formula	symmetry	system	method	remark	highest optical phonon frequency at Γ [cm^-1]
SrNiAuCd	R3m	-	GGA-PBEsol	without LO-TO splitting	197
Ir4Ti3HfY2	C222	uniaxially strained by -0.8% along [100]	r²SCAN	without LO-TO splitting	326
Sn2ZrS3Se3	P3m1	-0.5% biaxial strain parallel to (0001)	PET-OMat-S+D3(BJ) (machine-learned potential)	without LO-TO splitting	327
Ti2PdAg	P4/mmm	-	r²SCAN	without LO-TO splitting	230
CuMoV2	Fm-3m	-	SG4	without LO-TO splitting	260
Pb2SiGe3	P3m1	-	optB88-vdW	without LO-TO splitting	282
Sn2Pb2SeTe3	R3m	-1% biaxial strain parallel to (0001)	MACE-MPA-0 (machine-learned potential)	without LO-TO splitting	151
Al3NiIr2Ti3	P-62m	biaxially strained by +4.5% in the (0001) plane, cell otherwise fixed	r²SCAN	without LO-TO splitting	314
MoSi2-type AlAu2	-	+1.6% strain along the [110] axis, no transverse cell relaxation	PET-OMat-S (machine-learned potential)	without LO-TO splitting	184
AlIn3P4	I-42m	-	PET-OMat-S (machine-learned potential)	without LO-TO splitting	403
Cd2Zn3Te5	I-4m2	+2.4% shear strain between [100] and [001]	bond-order (force field)	without LO-TO splitting	237
InRh2Fe	P4/mmm	-	HSE	without LO-TO splitting	259
BiRhS	P2_13	-	GGA-PBEsol	without LO-TO splitting	311
RuPdF6	R-3	biaxially strained by +1% in the (0001) plane, cell otherwise fixed	SevenNet-0 (machine-learned potential)	without LO-TO splitting	502
Hg7S2Te5	R3m	-	r²SCAN	without LO-TO splitting	246
Ni2PdGe4	R-3m	+1.5% biaxial strain parallel to (0001)	PET-OMat-S (machine-learned potential)	without LO-TO splitting	249